{"formula": "Rb₂MnFeC₆N₆", "sg": "Fm3̄m, no. 225", "case": "uniaxial [111] strain of -1%", "xc": "r²SCAN-L", "D(E) averaged from about 0.4 eV below to about 0.4 eV above EF [states/eV per atom]": 0.257, "spin polarisation in the vicinity of the Fermi level [%]": -99.05, "maximum spin magnetic moment on a single atom [μB]": 0.936}